Crystal; Space group; Functional; Remark; Result
Sr₂ScTaO₆; P4/mmm; r²SCAN; -; computed band-gap energy 1.74 eV
HfSnSi₂O₈; P2; RPBE; doubtful; direction-averaged hole mass m_h (harmonic mean) 2.546 m₀